Simulation summary

Within DFT (r2SCAN), Ca3Pd2Ga2 (space group Pbcm) is found to have a G-modulus of 27 GPa and a tensile modulus of 71 GPa.
MnP-type NiSi (space group Pnma) was studied in DFT-PBEsol, where its G-modulus equals 89 GPa and its tensile modulus equals 229 GPa. When NiSi (Pnma) is measured, the Young's modulus is 132 GPa (average for polycrystalline thin film).
Within DFT (r2SCAN), BaNb5O8 (space group P4/m) is found to have a G-modulus of 93 GPa and a tensile modulus of 239 GPa.
Zr₂NiRu (space group Fm3̄m) was studied in DFT (r2SCAN), where its G-modulus equals 48 GPa and its tensile modulus equals 132 GPa.